- Ge1 Mo1 Si1 Ti1 [Pmm2]: r²SCAN lattice parameter along the a axis 2.998 angstrom, b-axis lattice constant 7.841 angstrom, c-axis lattice parameter 5.237 angstrom
- Rb2PdBrCl2I [Amm2]: PBEsol average volume per atom 34.5 Å^3/atom